At the LDA level, SiSn (Pmma, #51) shows a lowest zone-centre optic mode frequency (negative when imaginary) of 29.21 cm⁻¹.
At the HSE06@PBE level, Zn2GeSiN4 (P21) (+3% biaxial strain in the (001) plane) shows a theoretical bandgap energy of 3.7 eV.
At the PET-MAD-S 1.6 (machine-learned potential) level, MgZnO2 (Pmn21) (+0.8% biaxial strain in the (001) plane) shows an energy relative to the unstrained structure of 0.939 meV per atom and an average of the two in-plane principal stresses (tension taken as positive) of 1.571 GPa.
According to PBEsol, wurtzite SiGe (P63mc) has a longitudinal wave speed c_L in a polycrystal of 6.319 km/s, a S-wave velocity of the polycrystalline material of 3.800 km/s and a Debye temperature from elastic wave velocities of 452.0 K.
According to MACE-MPA-0 (machine-learned potential), SnGe5N8 (R-3m, #166) has a cell volume per atom of 11 A^3/atom.
At the LDA level, rock-salt VN (remark: without LO-TO splitting) shows a highest phonon wavenumber at q = 0 (without LO–TO splitting) of 420 cm⁻¹.
According to PET-OMAD-S (machine-learned potential), PbZn2N2 (P-3m1, #164) has a second-order elastic constant C44 of 53.04 GPa, a Poisson's ratio from the Hill-averaged bulk and shear moduli of 0.309, a longitudinal wave speed c_L in a polycrystal of 4.523 km/s, a S-wave velocity of the polycrystalline material of 2.378 km/s and a Debye temperature from elastic wave velocities of 331.5 K.
According to HSE06@PBE, HfZrGe2S8 (P2, #3) has a theoretical minimum direct energy gap of 2.119 eV.
At the PBE level, LiPd2FeO4 (C2/m, #12) (+3% biaxial strain in the (010) plane, other dimensions held) shows a net magnetization of 0.3 μB per atom.
At the PBE level, CrTiHfN3 (P3m1, #156) (+1% biaxial strain in the (0001) plane) shows a net magnetization of 0.3 μB per atom.
According to PBEsol, Fe2Ni (P-3m1, #164) has a volumetric mass density of 8.592 g/cm³, an average nearest-neighbour interatomic distance of 2.481 Å, a lattice constant a of 2.482 Å, a c lattice constant of 6.174 Å and a closest interatomic contact involving nickel of 2.481 Å.
According to PET-OMat-S (machine-learned potential), Ru2GeSi (P21, #4) has a cell volume per atom of 14 A^3/atom.
According to PET-OMAD-S (machine-learned potential), NbTiAlC (P3m1, #156) has a Voigt–Reuss–Hill shear modulus of 105.9 GPa, a Young's modulus (Voigt–Reuss–Hill average) of 255.8 GPa, a highest Γ-point phonon frequency of the simulation cell of 668.4 cm⁻¹, an energy relative to the ordered P-3m1 structure of -8.741 meV per atom, a Poisson's ratio from the Hill-averaged bulk and shear moduli of 0.208 and a longitudinal wave speed c_L in a polycrystal of 7.325 km/s.
According to PBEsol, a freestanding sheet of In3Al2GaSe6 (remark: doubtful) has an ionization energy of 6.1 eV.
According to r2SCAN, titanite-type MnSi2O5 (spins ferromagnetic) (remark: doubtful: it includes the strain energy of another functional's geometry) has a formation energy of -2.7 eV atom⁻¹.
According to SevenNet-l3i5 (machine-learned potential), V4TiCN4 (P3m1, #156) has an incompressibility of 328 GPa.